When cubic Ti₄Rh₄Bi₃As (P-43m, #215) is calculated with HSE06, the onset of strong absorption (10 per μm) is 2.181 eV, the reflectance at 589 nm is 46.87 %, the refractive index at 589 nm is 5.325, the extinction coefficient at 589 nm is 0.295 and the extinction coefficient at 193 nm is 2.356.
When cubic Li₂AuSb (F-43m, #216) is calculated with LAK, the density of states within about 0.2 eV of the Fermi level is 0.063 states/eV per atom.
We ran LDA on orthorhombic RhSn₂ (Cmce, #64) (ε_biax = +2% in the (010) plane) and found that its density of states within about 0.4 eV of the Fermi level is 0.395 states/eV per atom.
We ran LDA on L12 FePd3 (Pm-3m) (at 2.5 GPa) and found that its magnetic moment is 1.1 μB/atom. As measured, FePd3 (Cu3Au type (L1_2), Pm-3m) at ambient pressure has a saturation moment per atom of 0.975 μB.
When Ba2HfNbO6 (Fm-3m) (+3% biaxial strain in the (111) plane) is calculated with r²SCAN, the density of states within about 0.2 eV of the Fermi level is 0.259 states/eV per atom and the mean in-plane stress, positive in tension is 8.952 GPa.
We ran SCAN on Mg4RhHg2Ag (R-3m) and found that its density of states within about 0.2 eV of the Fermi level is 0.314 states/eV per atom.
We ran PBEsol on tetragonal CuAl₆ (I4/mmm, #139) (ε_biax = -2.25% in the (001) plane) and found that its volume is 15 Å³/atom.
When monoclinic Sn₂MnTe₄ (C2/m, #12) (ferromagnetic alignment) is calculated with optB86b-vdW, the magnetic moment is 0.5 μB/atom.
When Rb2TeO2F4 (I4/m) (-2.25% uniaxial strain along [100], other dimensions held) is calculated with DD-r2SCANH, the theoretical band gap is 8.7 eV.
We ran rVV10 on tetragonal CS₂ (P4₂/mnm, #136) (4 GPa) and found that its volume is 20 Å³/atom.
When trigonal SiC (P3m1, #156) (ε_[1-100] = +1%, uniaxial) is calculated with EV93, the electron effective mass is 0.36 m_e. Experimentally, unstrained SiC (α, P63mc) has an electron mass of 0.6 m_e (averaged effective mass).
When orthorhombic Cu₂GaMnSe₄ (Ama2, #40) is calculated with PBEsol (remark: not the ground state), the magnetic moment is 0.5 μB/atom.
When monoclinic MgNiPt₃S₅O₃ (Cm, #8) is calculated with r²SCAN, the volume is 17 Å³/atom.
We ran PBEsol on tetragonal ScCuNiGe₂ (I-4m2, #119) (in the YCuNiGe₂ lattice) and found that its density of states within about 0.2 eV of the Fermi level is 0.425 states/eV per atom.
When monoclinic BaSrTiS₄ (P2₁/m, #11) is calculated with PET-MAD-S 1.6 (machine-learned potential) (remark: without LO-TO splitting), the highest zone-center phonon is 460 cm-1.
When tetragonal Nb₄Si₄BiSb₃ (I4mm, #107) is calculated with PBEsol, the formation energy is -0.5 eV/atom.